Simulation summary

When Be3Cd3SSe5 (Cm) is calculated with HSE06, the calculated smallest direct gap is 2.548 eV.